With PBEsol, we obtain for the (100) surface of ordered Zr₀.₅Ti₀.₅O₂ in No. 119 (3.9 Å slab) a surface energy of 0.66 J/m².